Calculated properties

Formula & Case & Theory & Remark & ²⁷Al isotropic hyperfine coupling constant [MHz] & ²⁷Al anisotropic hyperfine constant b (A∥ = a + 2b) [MHz] \\
\hline
wurtzite AlN & C on the Al site, charge +2, spin 1/2, about Cs symmetry, nucleus: Al with 4 N at 1.89 to 1.90 Å, 4.61 Å from the atom with the most spin, mean of 2 alike & PBEsol on HSE06 geometries & the isotropic part lacks core polarization & 4.28 & 1.54 \\
α-Al₂O₃ & C-N pair (C_O–N_O), charge +2, spin 1/2, about C1 symmetry, nucleus: Al with 5 O at 1.82 to 2.01 Å and 1 N at 2.25 Å, 3.17 Å from the atom with the most spin & DD-PBE0 on HSE06 geometries & the isotropic part lacks core polarization & 15.6 & 2.49 \\